At the r2SCAN level, epsilon-Bi2O3 shows an average electron effective mass of 0.60 m_0.